First-principles data

Formula  Space group  System  Theory  Remark  Result
m-ZrO₂  -  Rh_{Zr} defect  DD-RSH-CAM  -  PL band width W(300 K) for electron capture by the 0 state 0.64 eV
ferroelectric orthorhombic HfO₂  -  Au_{Hf} defect  DD-RSH-CAM  -  PL band width W(300 K) for electron capture by the -1 state 0.85 eV
2H-MoSe₂  P6₃/mmc  B_{Se} defect  DD-RSH-CAM  -  PL band width W(300 K) for electron capture by the 0 state 0.18 eV
ScAl7N8  Cm  Fe on Sc's site, an ordered alloy  HSE06  this method missed its lab check on levels  full width at half maximum of the emission band at room temperature for hole capture at charge -1 0.59 eV
HfZrO4  P-1  F on O's site, an ordered alloy, on the 2i site with 1 Hf + 2 Zr + 1 O neighbours at a mean 2.20 Å  DD-RSH-CAM  this method missed its lab check on levels  full width at half maximum of the emission band at room temperature for hole capture at charge 0 0.64 eV
rhombohedral Ga1 In1 O4 Zn1  R3m  Ir_{Ga} defect  HSE06  -  full width at half maximum of the emission band at room temperature for hole capture at charge 0 0.59 eV
rutile TiO₂  P4₂/mnm  Al_{Ti} defect  DD-RSH-CAM  this method missed its lab check on levels  PL band width W(300 K) for electron capture by the 0 state 0.80 eV
cubic Y2O3  Ia-3  K on Y's site, on the 8a site with 6 O neighbours at a mean 2.28 Å  DD-RSH-CAM  -  PL band width W(300 K) for electron capture by the -1 state 0.72 eV
zincblende GaSb  -  Moᵢ defect  HSE06  an unsure finite-size correction; a lower state may be missing; this method missed its lab check on levels  PL band width W(300 K) for electron capture by the +1 state 0.17 eV
cubic B1 N1  F4̄3m  As_{B} defect  HSE06  -  full width at half maximum of the emission band at room temperature for hole capture at charge +1 0.90 eV
cubic As1 In4 P3  P4̄3m  Nᵢ defect, ordered alloy  HSE06  a lower state may be missing; this method missed its lab check on levels  PL band width W(300 K) for electron capture by the +1 state 0.30 eV
wurtzite AlN  P6₃mc  Hf_{Al} defect  HSE06  a lower state may be missing; this method missed its lab check on levels  full width at half maximum of the emission band at room temperature for hole capture at charge 0 0.67 eV
α-Ge  -  Pd_{Ge} defect  DD-RSH-CAM  an unsure finite-size correction; this method missed its lab check on levels  full width at half maximum of the emission band at room temperature for hole capture at charge -1 0.22 eV
orthorhombic As1 Ge1 Se1  Pnna  B_{Se} defect  HSE06  -  full width at half maximum of the emission band at room temperature for hole capture at charge -1 0.25 eV
wurtzite CdS  P6₃mc  W_{Cd} defect  DD-RSH-CAM  -  full width at half maximum of the emission band at room temperature for hole capture at charge +1 0.43 eV
cubic BAs  -  Cr_{B} defect  DD-RSH-CAM  this method missed its lab check on levels  full width at half maximum of the emission band at room temperature for hole capture at charge -1 0.22 eV